First-principles data

Formula, Space group, Theory, Remark, Magnetic moment [μB/atom]
CrSbO4, Cmcm, r2SCAN, not the ground state, 0.50